Simulation summary

[MACE-MPA-0 (machine-learned potential)] trigonal Pb5S4Te (space group P3m1): ΔE_f = -0.41 eV atom⁻¹
[PET-OMAD-S (machine-learned potential)] Au2AgIn (space group P4/mmm): ΔE_f = -0.11 eV atom⁻¹
[DFT (LDA)] monoclinic Si2STe2Se (space group Cm): ΔE_f = -0.23 eV atom⁻¹
[PET-MAD-S 1.6 (machine-learned potential)] orthorhombic Ba2Cd2In (space group Immm): ΔE_f = -0.44 eV atom⁻¹
[DFT-PBEsol] tetragonal CaRuNiGa2 (space group I-4m2): ΔE_f = -0.38 eV atom⁻¹
[DFT-HSE06] tetragonal Ag2AuAsSe4 (space group I-4): ΔE_f = -0.08 eV atom⁻¹
[DFT-PBEsol] VIr3 (space group Pmmn): ΔE_f = -0.46 eV atom⁻¹
[DFT (LDA)] orthorhombic Ga2Te5 (space group Cmc21) (remark: doubtful: it includes the strain energy of another functional's geometry): ΔE_f = -0.18 eV atom⁻¹
[MACE-MPA-0 (machine-learned potential)] tetragonal Ti5Ir4Al (space group P4/mmm): ΔE_f = -0.72 eV atom⁻¹
[DFT-PBEsol] tetragonal Li2O (space group P42/mnm): ΔE_f = -1.83 eV atom⁻¹ [experiment: Li2O (fluorite type, Fm-3m): formation enthalpy = -142.4 kcal/mol (298 K)]
[DFT (LDA)] hexagonal CuAg3 (space group P-6m2): ΔE_f = 0.08 eV atom⁻¹
[DFT-r2SCAN] cubic MgScIrPt (space group F-43m): ΔE_f = -0.96 eV atom⁻¹
[AM05] Zn2ZrTiN4 (space group P2/m) (remark: doubtful: it includes the strain energy of another functional's geometry): ΔE_f = -0.78 eV atom⁻¹
[DFT-PBEsol] tetragonal AuIn3P2Se2 (space group P-4m2): ΔE_f = -0.22 eV atom⁻¹
[DFT (LDA)] tetragonal Pb4SSe2Te (space group P4/mmm) (remark: doubtful: it includes the strain energy of another functional's geometry): ΔE_f = -0.45 eV atom⁻¹
[OFR2] orthorhombic PbSn2S2Se (space group Cmc21) (remark: doubtful: it includes the strain energy of another functional's geometry): ΔE_f = -0.49 eV atom⁻¹
[SOGGA11] tetragonal Hf3Rh2Pt (space group P4/mmm): ΔE_f = -0.95 eV atom⁻¹
[WC] monoclinic MgCuF4 (space group P21/c) (remark: doubtful: it includes the strain energy of another functional's geometry): ΔE_f = -2.47 eV atom⁻¹
[DFT (LDA)] monoclinic Ag2CdSiSSe3 (space group Cm) (remark: doubtful: it includes the strain energy of another functional's geometry): ΔE_f = -0.31 eV atom⁻¹
[DFT-HSE06] Li2Cu3Ni3 (space group Fmmm): ΔE_f = 0.07 eV atom⁻¹
[PET-MAD-S 1.6+D3(BJ) (machine-learned potential)] LaAlSeS (space group Pm): ΔE_f = -1.62 eV atom⁻¹
[DFT-PBEsol] tetragonal Nb2Ni3RhAl6 (space group I4mm): ΔE_f = -0.61 eV atom⁻¹
[SCAN+rVV10] hexagonal Ta2Al (space group P63/mmc): ΔE_f = -0.13 eV atom⁻¹ [experiment: Ta2Al (P42/mnm): formation enthalpy = -34.2 kJ/mol (298 K, Knudsen effusion mass spectrometry)]
[SCAN+rVV10] TaW5Nb2 (space group I4/mmm): ΔE_f = -0.08 eV atom⁻¹